Formula; Case; Method; Remark; Result
reactant complex of the gas-phase ligand exchange Sc(acac)3 + BH3 → ScH(acac)2 + BH2OC(CH3)(CHC(CH3)(O)); "singlet; acac: acetylacetonate"; ωB97X-D3(BJ); -; "scissile Sc–O bond distance 2.13 Å; MBO(Sc–O) for the bond broken during the reaction 0.79; scissile B–H bond distance 1.21 Å; MBO(B–H) for the bond broken during the reaction 0.97; Sc-H internuclear distance for the bond formed in going from reactants to products 3.67 Å; MBO(Sc–H) for the bond formed during the reaction 0.00"
hydroxyl-covered monoclinic HfO2(-111) with OH densities of 2.3 nm⁻² (terminal) and 2.3 nm⁻² (bridging); "C atom (bonded to 3 H and C; one of 8 alike) of intact adsorbed Ti(OiPr)4, surface concentration Γ = 0.57 nm⁻²"; r2SCAN ΔSCF on r2SCAN+rVV10 geometries; its lab check passed, but had no case like this; EB(C 1s) (adsorbate-free surface E_vac = 0, calibrated to one experimental line) 289.71 eV
normal spinel Al2MgO4; beryllium dopant on a magnesium site; r2SCAN with HSE06 band edges + a polaron self-interaction correction; such peaks were too low in GaN; PL band maximum ħω_max for radiative capture of a CBM electron in charge state +1 4.27 eV
reaction MoO2(acac)2* → MoO2(acac)* + acac* on Mo(321) precovered with 1.2 acac per nm²; 1.67 nm² cell, acac: acetylacetonate; harmonic transition-state theory on rev-vdW-DF2; "this method missed its lab check on clean surfaces' barriers; the barrier may be far too high, as the path may not begin at the reactant's lowest pose; DFT didn't follow the whole path; may be too fast, as any rise to the separated fragments isn't counted"; "base-10 logarithm of the forward reaction rate constant in s⁻¹ at 200 °C 2.9; base-10 logarithm of the forward reaction rate constant in s⁻¹ at 300 °C 4.6; base-10 logarithm of the forward reaction rate constant in s⁻¹ at 400 °C 5.8; base-10 logarithm of the reaction probability per incident gas molecule at 300 °C, if not blocked by the layer 0.0"